Relaxed structures from a DFT study of OH on As's site in free-standing monolayer arsenene (buckled honeycomb)

They can include metastable forms and reference structures, such as a clean host or a free molecule. Learned potentials proposed many of the starting structures, and made any amorphous part.

A slab (As161HO, charge +2), relaxed in r2SCAN+rVV10:
163
Lattice="32.0565 0 0 -16.0283 27.7618 0 0 0 17" pbc="T T F"
As 12.444 3.084 7.395
As 16.014 3.066 7.406
As 19.577 3.071 7.425
As 14.22 6.174 7.409
As 17.79 6.167 7.396
As 21.358 6.17 7.418
As 16.008 9.263 7.426
As 19.578 9.262 7.428
As -5.388 27.708 7.435
As -1.802 3.122 7.547
As 8.858 3.105 7.515
As 23.14 3.08 7.451
As 26.702 3.095 7.49
As -3.571 6.19 7.524
As 10.647 6.179 7.488
As 24.923 6.178 7.461
As -5.344 9.267 7.519
As 8.881 9.272 7.542
As 12.439 9.263 7.47
As 23.146 9.264 7.464
As -7.121 12.346 7.544
As 21.369 12.349 7.502
As 10.672 12.364 7.53
As 14.232 12.351 7.48
As 17.801 12.351 7.473
As 16.028 15.436 7.521
As 12.467 15.457 7.537
As -1.81 27.727 7.475
As 1.759 27.736 7.487
As 5.33 27.746 7.499
As 8.9 27.755 7.524
As 0.021 6.212 7.63
As 7.093 6.165 7.618
As -1.77 9.264 7.596
As -3.551 12.342 7.591
As 0.013 12.336 7.647
As 7.099 12.336 7.616
As -8.899 15.425 7.599
As -5.329 15.416 7.617
As -1.768 15.42 7.644
As 5.345 15.428 7.649
As 8.9 15.443 7.6
As 19.597 15.434 7.559
As 3.572 18.507 7.648
As 7.135 18.52 7.631
As 10.702 18.548 7.599
As 17.826 18.513 7.595
As 14.27 18.554 7.562
As -1.775 21.573 7.633
As 1.791 21.581 7.618
As 5.358 21.592 7.617
As 8.929 21.609 7.62
As 12.509 21.662 7.612
As 16.083 21.651 7.604
As -3.559 24.64 7.577
As -14.144 24.744 7.628
As 0.01 24.653 7.557
As 3.572 24.664 7.563
As 7.141 24.673 7.577
As 10.721 24.687 7.609
As -11.851 27.62 7.564
As 12.452 27.744 7.559
As 0.051 0.111 7.679
As 1.75 3.039 7.747
As 3.484 6.084 7.739
As 1.79 9.244 7.681
As 5.299 9.216 7.657
As 3.562 12.333 7.667
As 1.79 15.42 7.662
As -10.668 18.503 7.674
As -7.106 18.485 7.663
As -3.55 18.498 7.656
As 0.01 18.5 7.654
As -8.88 21.545 7.745
As -12.419 21.563 7.704
As -5.337 21.571 7.67
As -7.136 24.653 7.685
As 14.323 24.801 7.651
As 5.357 3.051 7.817
As -10.579 24.498 7.789
As -9.171 27.61 7.777
O 1.396 1.257 8.681
As 8.95 1.048 8.833
As 15.992 1.047 8.831
As 19.565 1.047 8.843
As 12.416 1.061 8.805
As 10.72 4.103 8.838
As 14.237 4.111 8.773
As 17.789 4.118 8.78
As 21.347 4.122 8.803
As 24.902 4.127 8.84
As 12.468 7.191 8.828
As 16.015 7.192 8.781
As 19.566 7.193 8.784
As 23.122 7.196 8.819
As 14.243 10.277 8.832
As 17.794 10.272 8.813
As 21.348 10.267 8.836
As 23.13 1.052 8.863
As 26.69 1.065 8.896
As 30.227 1.077 8.934
As 28.447 4.139 8.899
As 8.917 7.22 8.92
As 26.677 7.202 8.876
As -3.587 10.272 8.943
As 10.693 10.294 8.887
As 24.908 10.269 8.883
As 19.574 13.346 8.884
As 23.138 13.339 8.924
As 12.478 13.379 8.888
As 16.02 13.357 8.864
As 17.795 16.432 8.933
As 14.262 16.471 8.911
As -5.309 25.741 8.942
As -1.776 25.717 8.91
As 1.782 25.72 8.915
As 5.346 25.727 8.924
As 8.913 25.735 8.946
As -0.065 4.14 8.987
As 7.196 4.148 9.04
As -1.827 7.201 8.957
As 5.332 7.151 9.043
As -0.02 10.277 9.02
As 7.13 10.261 8.977
As -5.352 13.342 8.961
As -1.79 13.353 9.005
As 1.78 13.363 9.04
As 5.353 13.37 9.026
As 8.919 13.365 8.955
As -7.117 16.412 9.007
As -3.561 16.432 9.018
As 0.004 16.445 9.034
As 21.364 16.411 8.99
As 3.572 16.456 9.033
As 7.141 16.461 9.007
As 10.711 16.468 8.952
As -5.33 19.514 9.045
As -1.77 19.53 9.03
As 1.792 19.542 9.02
As 5.358 19.549 9.012
As 19.572 19.488 9.041
As 8.927 19.553 8.996
As 12.509 19.574 8.962
As 16.049 19.567 8.958
As -3.545 22.623 9.01
As 0.01 22.631 8.981
As 3.572 22.636 8.978
As 7.138 22.641 8.984
As 10.712 22.645 8.998
As 14.317 22.69 8.985
As 17.852 22.674 9.012
As -12.339 25.727 9.033
As 12.482 25.75 9.004
As 16.167 25.815 9.039
As 1.744 7.201 9.088
As 3.564 10.281 9.057
As -8.874 19.471 9.081
As -7.089 22.605 9.081
As 3.516 4.021 9.174
As -10.664 22.48 9.178
As -8.879 25.604 9.175
As 5.32 1.087 9.307
H 1.119 1.392 9.605

A slab (As71HO, charge +1, net moment 1 μB), relaxed in rev-vdW-DF2:
73
Lattice="21.5585 0 0 -10.7793 18.6702 0 0 0 17" pbc="T T F"
As 10.437 18.473 7.622
As 3.676 0.113 7.915
As -1.775 3.081 7.851
As 1.935 3.127 7.915
As 9.007 3.133 7.948
As 12.586 3.118 7.897
As 16.17 3.095 7.874
As -3.569 6.204 7.859
As 7.217 6.234 7.948
As 10.795 6.233 7.907
As 14.389 6.227 7.864
As -5.375 9.344 7.853
As -1.768 9.31 7.923
As 5.383 9.329 7.924
As 8.993 9.341 7.898
As 12.587 9.348 7.864
As 3.567 12.431 7.93
As 7.161 12.439 7.887
As -7.191 12.478 7.86
As -3.6 12.484 7.923
As 10.765 12.456 7.875
As 1.769 15.544 7.93
As 5.354 15.538 7.902
As 8.916 15.521 7.868
As -8.999 15.593 7.851
As 7.12 18.631 7.868
As -0.009 18.668 7.924
As 3.574 18.653 7.887
As 7.208 -0.001 7.957
As 5.454 3.149 7.982
As 0.084 6.141 7.951
As 3.603 6.243 7.957
As 1.786 9.313 7.96
As -0.019 12.436 7.953
As -1.821 15.561 7.96
As -5.419 15.673 7.951
H 1.414 0.816 8.686
O 2.274 1.313 8.838
As 19.771 0.981 9.21
As 10.735 16.632 9.21
As 12.583 1.045 9.301
As 16.132 1.034 9.29
As 9.009 1.058 9.344
As 0.046 4.003 9.321
As 17.99 4.126 9.255
As 10.821 4.17 9.321
As 14.395 4.162 9.276
As -1.783 7.197 9.294
As 5.421 7.274 9.344
As 9.021 7.287 9.321
As 12.613 7.282 9.272
As 16.196 7.266 9.252
As -3.606 10.365 9.287
As 3.598 10.362 9.337
As 7.196 10.375 9.301
As 10.802 10.385 9.276
As 14.39 10.393 9.252
As -5.438 13.528 9.295
As 1.786 13.478 9.341
As 5.382 13.471 9.309
As 8.962 13.454 9.29
As 12.568 13.518 9.256
As -0.007 16.605 9.337
As 3.578 16.596 9.309
As 7.166 16.584 9.292
As -7.289 16.709 9.321
As 5.432 1.067 9.374
As 3.64 4.171 9.374
As 7.248 4.185 9.376
As 1.814 7.245 9.378
As -0.009 10.359 9.354
As -1.813 13.484 9.354
As -3.598 16.619 9.378

A slab (As161HO, charge +1, net moment 1 μB), relaxed in r2SCAN+rVV10:
163
Lattice="32.0565 0 0 -16.0283 27.7618 0 0 0 17" pbc="T T F"
As 15.752 27.603 7.623
As -1.757 3.064 7.845
As 14.171 24.626 7.826
As -14.254 24.708 7.843
As 12.384 27.721 7.825
As 14.246 0 7.933
As 12.485 3.094 7.932
As 16.038 3.087 7.91
As 19.594 3.083 7.89
As 23.153 3.079 7.875
As 26.712 3.064 7.865
As -3.54 6.144 7.887
As 10.708 6.184 7.943
As 14.264 6.178 7.915
As 17.822 6.174 7.894
As 21.382 6.169 7.882
As 24.947 6.162 7.878
As -5.324 9.242 7.901
As 8.921 9.267 7.944
As 12.481 9.266 7.921
As 16.042 9.263 7.9
As 19.603 9.26 7.888
As 23.166 9.254 7.888
As -7.11 12.339 7.91
As 10.691 12.347 7.925
As 14.256 12.348 7.903
As 17.82 12.348 7.891
As 21.383 12.345 7.892
As -8.898 15.434 7.908
As -5.337 15.426 7.949
As 8.895 15.418 7.927
As 12.466 15.427 7.904
As 16.032 15.433 7.889
As 19.596 15.435 7.889
As -10.688 18.53 7.898
As -7.131 18.535 7.945
As 7.103 18.493 7.925
As 10.667 18.495 7.897
As 14.242 18.511 7.883
As 17.809 18.523 7.88
As -12.479 21.623 7.884
As 1.761 21.582 7.946
As 5.318 21.577 7.92
As 8.875 21.574 7.892
As 12.435 21.573 7.871
As 16.008 21.601 7.868
As -8.926 21.655 7.943
As -0.016 24.671 7.939
As 3.54 24.666 7.914
As 7.094 24.66 7.888
As 10.64 24.65 7.861
As 8.873 27.744 7.865
As 1.772 27.757 7.91
As 5.324 27.752 7.885
As 7.149 0.004 7.968
As 10.691 0.009 7.955
As 3.615 0.131 7.956
As 1.921 3.067 7.96
As 5.411 3.125 7.99
As 8.937 3.109 7.959
As 0.093 6.081 7.974
As 3.578 6.19 7.977
As 7.16 6.187 7.965
As -1.737 9.205 7.952
As 1.787 9.233 7.991
As 5.353 9.256 7.97
As -3.54 12.319 7.951
As 0.003 12.32 7.982
As 3.558 12.326 7.977
As 7.123 12.338 7.952
As -1.784 15.414 7.975
As 1.771 15.409 7.976
As 5.33 15.411 7.956
As -3.571 18.509 7.97
As -0.014 18.499 7.97
As 3.544 18.494 7.952
As -5.358 21.604 7.97
As -1.797 21.59 7.965
As -7.14 24.693 7.978
As -3.575 24.68 7.96
As -10.717 24.801 7.967
H 1.42 0.82 8.838
O 2.274 1.313 8.924
As 30.265 0.966 9.145
As 15.969 25.727 9.145
As 23.137 1.023 9.249
As 26.677 1.011 9.24
As 24.941 4.103 9.246
As 28.513 4.073 9.235
As 16.025 19.549 9.25
As 14.215 22.599 9.243
As 17.784 22.657 9.234
As 8.881 25.695 9.248
As 12.434 25.687 9.219
As 12.481 1.043 9.314
As 16.035 1.036 9.292
As 19.589 1.03 9.27
As 8.928 1.056 9.334
As 0.039 3.957 9.313
As 10.726 4.132 9.321
As 14.273 4.125 9.293
As 17.825 4.119 9.272
As 21.381 4.113 9.256
As -1.758 7.112 9.298
As 5.379 7.202 9.344
As 8.942 7.221 9.327
As 12.498 7.214 9.301
As 16.051 7.208 9.277
As 19.607 7.202 9.261
As 23.167 7.193 9.254
As 26.729 7.176 9.261
As -3.551 10.236 9.303
As 7.145 10.286 9.33
As 10.71 10.297 9.305
As 14.27 10.296 9.282
As 17.827 10.292 9.266
As 21.384 10.285 9.262
As 24.944 10.272 9.272
As -5.343 13.351 9.307
As -1.784 13.352 9.346
As 5.348 13.36 9.337
As 8.915 13.369 9.31
As 12.481 13.377 9.285
As 16.042 13.379 9.268
As 19.6 13.377 9.264
As 23.156 13.37 9.276
As -3.571 16.448 9.341
As -0.007 16.444 9.35
As 3.558 16.444 9.337
As 7.122 16.446 9.311
As -7.138 16.46 9.305
As 10.687 16.45 9.285
As 14.253 16.46 9.266
As 17.813 16.467 9.258
As 21.368 16.467 9.27
As -5.358 19.543 9.338
As -1.792 19.536 9.344
As 1.772 19.532 9.332
As 5.334 19.53 9.307
As 8.896 19.527 9.279
As 12.455 19.527 9.258
As -8.938 19.57 9.296
As 19.58 19.561 9.26
As -7.143 22.634 9.345
As -3.573 22.628 9.341
As -0.009 22.623 9.325
As 3.551 22.618 9.301
As 7.108 22.613 9.275
As 10.664 22.606 9.251
As -10.747 22.683 9.292
As -5.346 25.722 9.339
As -1.785 25.714 9.319
As 1.774 25.708 9.295
As 5.329 25.703 9.269
As -12.581 25.817 9.309
As 5.392 1.064 9.359
As 3.618 4.136 9.364
As 7.189 4.149 9.359
As 1.805 7.176 9.377
As 0.001 10.258 9.357
As 3.574 10.27 9.355
As 1.781 13.354 9.355
As -8.91 25.737 9.367

A slab (As71HO), relaxed in rev-vdW-DF2:
73
Lattice="21.5585 0 0 -10.7793 18.6702 0 0 0 17" pbc="T T F"
As 1.797 3.598 7.165
H 1.798 2.117 7.581
As 5.397 3.046 7.793
As 19.755 3.045 7.793
As -0.066 6.389 7.797
As 3.659 6.389 7.799
As 8.968 3.092 8.042
As 16.183 3.092 8.041
As -3.592 6.25 8.009
As 7.185 6.251 8.012
As 1.797 9.453 8.029
As 12.576 3.098 8.105
As 10.781 6.219 8.143
As 14.37 6.219 8.141
As -1.827 9.408 8.125
As 5.421 9.408 8.13
As -10.536 18.506 8.149
As -7.43 18.506 8.148
As 16.163 9.339 8.246
As -0.016 12.51 8.219
As 3.61 12.51 8.223
As -3.734 18.619 8.17
As -0.04 18.65 8.176
As 3.633 18.65 8.178
As 7.327 18.618 8.172
As 8.989 9.339 8.251
As 12.575 9.326 8.304
As -3.622 12.464 8.301
As 7.215 12.464 8.308
As -5.41 15.514 8.321
As 9.002 15.513 8.325
As -1.829 15.579 8.276
As 1.797 15.587 8.251
As 5.422 15.579 8.281
As 10.791 12.405 8.402
As 14.359 12.404 8.399
As 12.575 15.433 8.402
As 0.117 4.17 8.917
As 3.476 4.171 8.918
O 1.797 0.45 9.003
As 1.796 7.265 9.228
As 7.079 4.12 9.319
As 18.073 4.12 9.318
As 5.16 1.126 9.401
As 19.992 1.126 9.402
As -1.767 7.259 9.389
As 5.36 7.259 9.393
As 8.883 1.067 9.498
As 12.576 1.053 9.529
As 16.268 1.068 9.499
As 10.748 4.114 9.486
As 14.404 4.114 9.485
As 8.939 7.191 9.527
As 16.213 7.191 9.523
As 0.012 10.375 9.517
As 3.58 10.375 9.52
As 12.576 7.187 9.593
As -3.575 10.352 9.632
As 7.168 10.352 9.638
As 1.796 13.504 9.629
As -0.011 16.628 9.636
As 3.604 16.628 9.638
As 10.761 10.291 9.73
As 14.392 10.291 9.727
As -1.8 13.5 9.665
As 5.392 13.5 9.671
As -7.191 16.578 9.71
As -3.631 16.625 9.671
As 7.224 16.626 9.675
As 10.784 16.578 9.712
As 12.577 13.398 9.835
As -5.386 13.468 9.753
As 8.98 13.468 9.758

A slab (As161HO), relaxed in r2SCAN+rVV10:
163
Lattice="32.0565 0 0 -16.0283 27.7618 0 0 0 17" pbc="T T F"
As 1.783 3.544 7.191
H 1.782 2.085 7.613
As 5.344 3.018 7.806
As 30.274 3.018 7.801
As -0.061 6.321 7.769
As 3.624 6.321 7.771
As 8.872 3.066 8.043
As 26.746 3.066 8.036
As -3.554 6.197 7.964
As 7.116 6.198 7.969
As -1.803 9.327 8.042
As 5.367 9.328 8.044
As 1.781 9.359 7.957
As 12.44 3.073 8.128
As 23.178 3.073 8.123
As 10.676 6.167 8.098
As 24.943 6.167 8.092
As -5.341 9.274 8.133
As 8.903 9.274 8.138
As -0.009 12.403 8.137
As 3.57 12.403 8.138
As 16.018 3.075 8.156
As 19.599 3.075 8.154
As 14.239 6.164 8.159
As 17.809 6.163 8.173
As 21.379 6.164 8.155
As 16.026 9.25 8.229
As 12.463 9.256 8.198
As 19.591 9.25 8.227
As 23.155 9.256 8.193
As -3.576 12.381 8.195
As 7.138 12.381 8.197
As -1.792 15.462 8.248
As 1.781 15.47 8.225
As 5.353 15.462 8.247
As -0.011 24.682 8.249
As 3.572 24.682 8.247
As -15.778 27.623 8.162
As -12.715 27.624 8.166
As -9.066 27.709 8.174
As -5.424 27.739 8.183
As 8.986 27.739 8.177
As 12.628 27.709 8.169
As -1.817 27.751 8.196
As 1.781 27.754 8.197
As 5.379 27.751 8.192
As -7.126 12.347 8.255
As 10.687 12.346 8.259
As 14.248 12.334 8.298
As 17.809 12.331 8.312
As 21.371 12.335 8.296
As -5.356 15.442 8.296
As 8.918 15.442 8.296
As 12.471 15.416 8.348
As 23.147 15.417 8.348
As -3.577 18.529 8.307
As -0.007 18.538 8.277
As 3.568 18.538 8.277
As 7.139 18.529 8.305
As -5.369 21.599 8.322
As -1.797 21.608 8.29
As 1.781 21.61 8.277
As 5.358 21.607 8.287
As 8.93 21.599 8.317
As -10.704 24.616 8.313
As 14.266 24.616 8.309
As -7.169 24.674 8.292
As -3.593 24.679 8.264
As 7.154 24.678 8.259
As 10.731 24.673 8.286
As 16.03 15.407 8.384
As 19.588 15.408 8.384
As -7.139 18.506 8.356
As 10.701 18.506 8.353
As 14.255 18.479 8.407
As 17.809 18.475 8.438
As 21.364 18.48 8.409
As 16.041 21.533 8.424
As 19.578 21.533 8.425
As -8.927 21.566 8.37
As 12.49 21.565 8.366
As 17.81 24.556 8.369
As 0.113 4.14 8.905
As 3.449 4.14 8.909
O 1.781 0.428 9.042
As 1.781 7.209 9.167
As 7.01 4.105 9.291
As 28.607 4.105 9.286
As -1.752 7.214 9.316
As 5.313 7.216 9.318
As 5.113 1.12 9.4
As 30.505 1.121 9.394
As 8.856 7.167 9.437
As 26.762 7.167 9.431
As 0.014 10.289 9.414
As 3.548 10.289 9.415
As 12.401 1.042 9.531
As 16.009 1.037 9.548
As 19.611 1.037 9.545
As 23.218 1.042 9.525
As 8.775 1.059 9.482
As 26.843 1.059 9.476
As 10.625 4.103 9.459
As 14.219 4.099 9.515
As 17.81 4.098 9.528
As 21.4 4.099 9.511
As 24.993 4.103 9.453
As 12.436 7.168 9.522
As 23.183 7.168 9.516
As -3.546 10.285 9.501
As 7.108 10.286 9.505
As 1.781 13.377 9.538
As 16.019 7.166 9.557
As 19.601 7.166 9.554
As 14.234 10.242 9.614
As 17.81 10.24 9.628
As 21.385 10.242 9.611
As 10.664 10.25 9.573
As 24.955 10.25 9.568
As -5.333 13.36 9.626
As -1.774 13.373 9.567
As 5.336 13.373 9.568
As 8.895 13.361 9.628
As 0.001 16.466 9.624
As 3.56 16.466 9.623
As -0.004 22.643 9.645
As 3.567 22.643 9.643
As -8.956 25.727 9.649
As -5.377 25.732 9.623
As -1.799 25.726 9.608
As 1.781 25.724 9.603
As 5.362 25.726 9.604
As 8.939 25.732 9.616
As 12.517 25.726 9.644
As 12.454 13.332 9.678
As 16.023 13.321 9.707
As 19.596 13.321 9.706
As 23.165 13.332 9.676
As -7.116 16.439 9.711
As 10.678 16.44 9.71
As -3.559 16.459 9.658
As 7.121 16.459 9.657
As -5.346 19.547 9.703
As 8.908 19.547 9.699
As -1.783 19.554 9.666
As 1.781 19.556 9.65
As 5.345 19.554 9.664
As -10.691 22.606 9.75
As -7.142 22.638 9.701
As -3.575 22.643 9.666
As 7.137 22.643 9.661
As 10.703 22.637 9.695
As 14.252 22.606 9.747
As -12.471 25.679 9.666
As 16.032 25.68 9.663
As 14.237 16.412 9.759
As 17.809 16.403 9.782
As 21.381 16.412 9.759
As -8.9 19.521 9.758
As 12.462 19.521 9.755
As 16.019 19.49 9.807
As 19.599 19.49 9.809
As 17.809 22.557 9.807

A slab (As71HO, charge -1, net moment 1 μB), relaxed in rev-vdW-DF2:
73
Lattice="21.5585 0 0 -10.7793 18.6702 0 0 0 17" pbc="T T F"
As -0.01 12.449 7.343
As 3.603 12.449 7.342
As 1.797 15.58 7.336
As -7.148 18.639 7.35
As 10.741 18.639 7.35
As 10.748 0.028 7.42
As 14.404 0.028 7.42
As -1.795 9.299 7.448
As 5.388 9.299 7.447
As -3.609 12.431 7.377
As 7.202 12.431 7.377
As 10.78 12.427 7.421
As 14.371 12.427 7.422
As -5.417 15.56 7.409
As -1.834 15.593 7.367
As 5.427 15.593 7.366
As 9.01 15.56 7.409
As 12.576 15.554 7.374
As 7.098 0.061 7.509
As 18.054 0.062 7.51
As 8.956 3.111 7.547
As 12.576 3.124 7.498
As 16.196 3.111 7.548
As 10.775 6.212 7.536
As 14.377 6.212 7.536
As 1.796 9.306 7.474
As 8.986 9.307 7.473
As 12.576 9.304 7.481
As 16.165 9.307 7.474
As 7.171 6.188 7.588
As 17.981 6.188 7.589
As -1.704 3.148 7.726
As 5.298 3.148 7.725
As 0.038 6.188 7.688
As 3.555 6.188 7.688
As 1.796 2.966 8.227
As -1.803 13.499 8.733
As 1.797 13.498 8.713
As 5.397 13.499 8.732
As 12.576 1.008 8.821
As -3.582 10.388 8.812
As -0.01 10.416 8.793
As 3.603 10.416 8.793
As 7.175 10.388 8.811
As 10.78 10.378 8.845
As 14.372 10.378 8.845
As -5.379 13.464 8.794
As 8.972 13.463 8.793
As 12.576 13.497 8.79
As -7.217 16.633 8.764
As -3.625 16.595 8.803
As -0.005 16.588 8.75
As 3.598 16.588 8.75
As 7.219 16.595 8.803
As 10.81 16.633 8.764
As 5.25 0.966 8.943
As 8.986 1.013 8.889
As 16.166 1.013 8.89
As 19.902 0.966 8.944
As 10.78 4.13 8.916
As 14.371 4.13 8.916
As -1.802 7.304 8.949
As 5.395 7.303 8.948
As 8.986 7.271 8.921
As 12.576 7.26 8.912
As 16.166 7.271 8.922
As 7.204 4.129 9.01
As 17.947 4.129 9.011
As 1.797 7.347 9.022
H 1.794 0.917 9.249
As -0.072 4.256 9.266
As 3.666 4.256 9.265
O 1.797 1.81 9.664

A slab (As161HO, charge -1, net moment 1 μB), relaxed in r2SCAN+rVV10:
163
Lattice="32.0565 0 0 -16.0283 27.7618 0 0 0 17" pbc="T T F"
As -1.788 15.42 7.35
As 1.78 15.418 7.337
As 5.349 15.418 7.343
As -3.574 18.513 7.338
As -0.005 18.512 7.313
As 3.564 18.511 7.306
As 7.134 18.511 7.319
As -1.793 21.605 7.331
As 1.779 21.604 7.313
As 5.352 21.604 7.313
As 8.924 21.608 7.33
As 3.567 24.693 7.347
As 14.231 0.015 7.425
As 17.807 0.015 7.407
As 21.384 0.016 7.405
As 24.973 0.02 7.435
As -3.566 12.324 7.417
As -0.002 12.326 7.405
As 3.563 12.325 7.405
As 7.128 12.322 7.418
As 10.688 12.321 7.443
As 24.93 12.323 7.443
As -5.351 15.412 7.381
As 8.912 15.41 7.37
As 12.474 15.409 7.41
As 16.032 15.409 7.44
As 19.588 15.41 7.444
As 23.145 15.411 7.42
As -7.134 18.5 7.371
As 10.696 18.498 7.35
As 14.257 18.499 7.397
As 17.811 18.494 7.417
As 21.364 18.5 7.411
As -8.921 21.59 7.387
As -5.363 21.609 7.358
As 12.485 21.589 7.361
As 16.032 21.585 7.396
As 19.59 21.586 7.406
As -14.245 24.67 7.368
As -10.711 24.679 7.414
As -7.161 24.709 7.41
As -3.585 24.696 7.384
As -0.009 24.693 7.358
As 7.145 24.696 7.356
As 10.724 24.709 7.378
As 14.277 24.679 7.393
As -15.998 27.749 7.367
As -12.491 27.748 7.377
As 10.645 0.019 7.467
As 7.038 0.056 7.515
As 28.583 0.056 7.488
As 12.447 3.091 7.497
As 16.021 3.092 7.47
As 19.594 3.093 7.46
As 23.169 3.092 7.473
As 26.746 3.082 7.525
As 10.669 6.16 7.535
As 14.239 6.165 7.508
As 17.808 6.168 7.496
As 21.378 6.167 7.495
As 24.949 6.162 7.514
As -1.778 9.235 7.495
As 1.782 9.227 7.531
As 5.34 9.234 7.503
As 8.898 9.23 7.5
As 12.463 9.239 7.499
As 16.027 9.244 7.499
As 19.591 9.245 7.496
As 23.154 9.241 7.489
As 26.721 9.233 7.489
As 14.25 12.323 7.466
As 17.809 12.325 7.476
As 21.369 12.325 7.467
As 8.873 3.081 7.553
As -3.536 6.139 7.578
As 7.1 6.137 7.596
As -1.688 3.119 7.687
As 5.252 3.118 7.705
As 0.039 6.143 7.684
As 3.525 6.143 7.691
As 1.782 2.909 8.238
As 1.781 13.389 8.747
As -3.56 16.464 8.721
As 0.001 16.465 8.697
As 3.562 16.465 8.692
As 7.122 16.466 8.708
As 10.677 16.458 8.744
As -5.345 19.544 8.72
As -1.78 19.542 8.692
As 1.782 19.542 8.675
As 5.345 19.543 8.676
As 8.908 19.546 8.696
As 12.457 19.536 8.736
As -7.138 22.627 8.747
As -3.567 22.619 8.723
As 0 22.617 8.699
As 3.566 22.618 8.689
As 7.131 22.62 8.697
As 10.7 22.628 8.717
As -12.505 25.738 8.745
As 1.783 25.695 8.737
As 5.352 25.696 8.734
As 16.063 25.738 8.734
As 12.456 1.011 8.83
As 16.026 1.013 8.803
As 19.596 1.013 8.792
As 23.164 1.011 8.803
As 17.811 4.099 8.846
As 21.377 4.098 8.847
As -3.559 10.3 8.834
As -0.007 10.316 8.841
As 3.568 10.317 8.844
As 7.12 10.302 8.841
As 10.679 10.288 8.85
As 24.94 10.285 8.842
As -5.335 13.377 8.782
As -1.779 13.386 8.754
As 5.341 13.388 8.752
As 8.897 13.379 8.778
As 12.459 13.372 8.809
As 16.025 13.368 8.832
As 19.593 13.367 8.834
As 23.159 13.37 8.813
As -7.115 16.456 8.759
As 14.241 16.455 8.785
As 17.808 16.451 8.805
As 21.376 16.453 8.795
As -8.897 19.534 8.758
As 16.027 19.536 8.774
As 19.588 19.536 8.782
As -10.684 22.607 8.777
As 14.243 22.608 8.757
As 17.807 22.631 8.76
As -8.949 25.707 8.804
As -5.36 25.695 8.788
As -1.787 25.695 8.755
As 8.923 25.695 8.755
As 12.509 25.707 8.776
As 5.196 0.961 8.912
As 8.884 1.007 8.891
As 26.734 1.007 8.86
As 30.42 0.961 8.893
As 10.678 4.1 8.899
As 14.244 4.099 8.863
As 24.941 4.098 8.873
As -1.787 7.23 8.941
As 8.901 7.202 8.914
As 12.462 7.194 8.886
As 16.027 7.19 8.873
As 19.594 7.189 8.867
As 23.157 7.192 8.87
As 26.717 7.199 8.896
As 14.243 10.283 8.86
As 17.81 10.28 8.862
As 21.376 10.281 8.855
As 7.131 4.089 8.987
As 28.486 4.087 8.964
As 5.346 7.231 8.953
As 1.779 7.262 9.025
As -0.08 4.215 9.215
As 3.638 4.216 9.225
H 1.778 0.924 9.322
O 1.779 1.824 9.694

A slab (As71HO, charge -2), relaxed in rev-vdW-DF2:
73
Lattice="21.5585 0 0 -10.7793 18.6702 0 0 0 17" pbc="T T F"
As 10.256 18.451 7.345
As 3.723 -0.002 7.705
As -8.952 15.592 7.683
As -1.8 9.285 7.821
As 1.81 9.302 7.848
As -3.606 12.428 7.773
As 7.196 12.419 7.811
As 10.763 12.444 7.81
As 14.369 12.44 7.811
As -0.004 12.45 7.756
As 3.615 12.451 7.784
As -5.404 15.584 7.813
As -1.815 15.604 7.814
As 1.817 15.583 7.819
As 9.006 15.607 7.817
As 10.753 0.032 7.926
As 14.388 0.036 7.949
As 5.382 9.261 7.868
As 8.991 9.307 7.932
As 12.576 9.285 7.932
As 16.15 9.309 7.896
As 5.442 15.603 7.853
As 7.154 0.085 7.983
As 17.979 0.066 7.955
As 16.151 3.094 8.045
As -1.765 3.158 8.02
As 0.031 6.186 7.999
As 14.349 6.22 8.043
As 17.944 6.185 7.998
As 5.347 3.13 8.132
As 8.984 3.105 8.091
As 12.573 3.124 8.062
As 3.565 6.149 8.051
As 7.194 6.182 8.065
As 10.782 6.212 8.075
As 1.757 2.943 8.367
As 10.831 16.74 9.01
As -1.807 13.486 9.142
As 12.568 13.556 9.135
As -7.223 16.673 9.116
As 19.911 0.955 9.193
As -3.567 10.386 9.202
As -0.011 10.39 9.169
As 3.6 10.392 9.199
As 7.155 10.382 9.238
As 8.971 13.421 9.221
As -5.374 13.463 9.179
As 1.796 13.474 9.154
As 5.407 13.487 9.183
As -3.62 16.593 9.236
As 0.002 16.573 9.225
As 3.612 16.576 9.247
H 2.025 0.872 9.26
As 12.565 0.982 9.349
As -1.787 7.282 9.304
As 10.786 10.426 9.266
As 14.37 10.407 9.259
As 7.247 16.616 9.259
As 5.282 0.959 9.352
As 9.013 0.998 9.417
As 16.102 1.042 9.434
As 14.386 4.143 9.445
As 17.962 4.127 9.412
As 1.789 7.313 9.358
As 5.361 7.268 9.368
As 8.977 7.297 9.415
As 12.581 7.296 9.424
As 16.172 7.294 9.368
As 7.188 4.129 9.491
As 10.78 4.14 9.473
As -0.059 4.202 9.511
As 3.595 4.168 9.574
O 1.549 1.653 9.655
